Simulation summary

linear response in PBEsol predicts that cubic TlSe [Fm-3m] has an electron-phonon coupling parameter λel-ph of 1.12. linear response in r2SCAN gives hexagonal CuBe3 [P63/mmc] an electron-phonon coupling parameter λel-ph of 0.43. linear response in PBEsol predicts that orthorhombic Ti2Os [Cmcm] has an electron-phonon coupling parameter λel-ph of 0.42. linear response in r2SCAN predicts that tetragonal CaH [P4/nmm] has an electron-phonon coupling parameter λel-ph of 0.17. linear response in PBEsol gives tetragonal TiTc3 [P4/mmm] an electron-phonon coupling parameter λel-ph of 0.84. linear response in PBEsol gives orthorhombic TiIrSi [Pnma] an electron-phonon coupling parameter λel-ph of 0.71. linear response in r2SCAN gives cubic CuZnSb [F-43m] an electron-phonon coupling parameter λel-ph of 0.43. linear response in PBEsol gives rhombohedral Sc2Be2P3 [R-3m] an electron-phonon coupling parameter λel-ph of 0.16.